When PbCdSSe (space group R-3m) is calculated with PET-MAD-S 1.6 (machine-learned potential), the B_0 is 61 GPa. We ran r2SCAN on GdCuO2 (space group R-3m) and found that its B_0 is 125 GPa. We ran SevenNet-l3i5 (machine-learned potential) on Ru2Ir3Ag3 (space group Pmm2) and found that its B_0 is 167 GPa. We ran SevenNet-l3i5 (machine-learned potential) on Hf3IrPdIn3 (space group P-6) and found that its B_0 is 114 GPa. When Rh2CoPb (space group I4/mmm) is calculated with PET-OMat-S (machine-learned potential), the B_0 is 153 GPa. We ran PBEsol on MnScSb2 (space group P-3m1) and found that its B_0 is 72 GPa. We ran MACE-MPA-0 (machine-learned potential) on Nb3MoRu2 (space group P4/mmm) and found that its B_0 is 227 GPa. When Nb3V (space group Cmcm) is calculated with SevenNet-0 (machine-learned potential), the B_0 is 172 GPa. When Nb2IrGe2 (space group P4/mbm) is calculated with MACE-MPA-0 (machine-learned potential), the B_0 is 183 GPa. We ran PBEsol on CaNiO3 (space group Pm-3m) (remark: doubtful) and found that its B_0 is 172 GPa. We ran PBEsol on Sr2MgSO6 (space group Fm-3m) and found that its B_0 is 151 GPa. When Cu2CdSiTe4 (space group Aem2) is calculated with r2SCAN, the B_0 is 49 GPa. We ran PET-MAD-S 1.6 (machine-learned potential) on VZr5C6 (space group C2/m) and found that its B_0 is 222 GPa. When CsNaPdSi2 (space group P-6m2) is calculated with PBEsol, the B_0 is 23 GPa. We ran Stillinger-Weber (force field) on Cd6SSeTe4 (space group Cm) and found that its B_0 is 28 GPa. We ran MACE-MPA-0 (machine-learned potential) on Pt3Ni5 (space group I-4m2) and found that its B_0 is 218 GPa. We ran MACE-MPA-0 (machine-learned potential) on BaLaNS (space group Pca2_1) and found that its B_0 is 44 GPa. When RuAgPtNiAl4 (space group Pmmm) is calculated with PBEsol, the B_0 is 175 GPa. When TiTa2NiAl8 (space group Pmm2) is calculated with PET-OMat-S (machine-learned potential), the B_0 is 122 GPa. We ran LDA on In3N2As (space group I-4m2) and found that its B_0 is 100 GPa. When cubic NaTaO3 (space group Pm-3m) is calculated with PET-OMat-S (machine-learned potential), the B_0 is 193 GPa. When CoPdZrSi2 (space group C2) is calculated with PET-OMat-S (machine-learned potential), the B_0 is 163 GPa. When CsZnBi (space group P4/nmm) is calculated with PBEsol, the B_0 is 16 GPa. We ran SOGGA on TaRhAl5 (space group P4/mmm) and found that its B_0 is 139 GPa. We ran PET-OMat-S (machine-learned potential) on SrMnNiGe2 (space group C2) and found that its B_0 is 49 GPa. We ran PET-OMAD-S (machine-learned potential) on La4As2SbBi (space group P2/m) and found that its B_0 is 56 GPa. When LuFeNO (space group P4/mmm) is calculated with HSEsol, the B_0 is 185 GPa. We ran HSE06 on MgMnCoPt (space group F-43m) and found that its B_0 is 96 GPa. When Pb5Se4Te (space group Immm) is calculated with PET-OMat-S (machine-learned potential), the B_0 is 43 GPa. When AgLaO2 (space group R-3m) is calculated with r2SCAN, the B_0 is 100 GPa. When Na5AuAs2 (space group R-3m) is calculated with PBEsol, the B_0 is 29 GPa. We ran HSE06 on ZrMnCoSn (space group F-43m) and found that its B_0 is 181 GPa.